DFT results

| Formula | Symmetry | Theory | Remark | Enthalpy of mixing ΔH_mix from the Fm-3m end members BaTe and BaSe [meV/atom] |
|---|---|---|---|---|
| ordered BaTe0.5Se0.5 | P4/mmm, tetragonal | DFT-HSE06 | doubtful: it includes the strain energy of another functional's geometry | 35.51 |